Simulation summary

DFT-r2SCAN run on monoclinic HfO2 (P21/c), P on O's site, on the O site with 4 Hf neighbours at a mean 2.20 Å, net spin 0 μB at charge +3 and 1 μB at charge +2, in a metastable form at charge +2 (remark: it has rearranged away from the named sites; one charge is never the lowest (negative U); from an extrapolated curve; such barriers missed their lab check, and real ones can be far lower) finished: ΔE_b for electron capture, q = +3 (classical, from potential energy curves along the configuration coordinate) = 0.00 eV, Marcus barrier height for electron trapping at the defect with charge +3 = 0.00 eV